We ran AM05 on Ca3AuAl3Ge2 (space group P-62m) and found that its electronic density of states near the Fermi level (within about 0.2 eV) is 0.191 states/eV per atom.